Calculations on the (001) surface of KMgP (P4/nmm) (ending in K over P, from the bulk band edges) with r²SCAN yield an electron affinity of -0.3 eV.
With r2SCAN with HSE06 band edges, we obtain for Cr_Y in hexagonal Y2O2S (P-3m1) (in the growth that favours it most) a formation energy with Fermi level in mid gap of 2.00 eV.
Calculations on Sr8Rh5 (100) (Pm-3m) (outermost layer half a layer of Rh, subsurface 4 Sr) with r²SCAN yield a work function of 3.3 eV.
With r²SCAN, we obtain for the (010) surface of Dy2Ni3B6 (Cmmm) (ending in Dy over Dy and, on the other side, ending in 2 B over Ni3B2) a mean surface energy of 2.58 J/m² and a mean tensile surface stress averaged over directions of -1.6 N/m.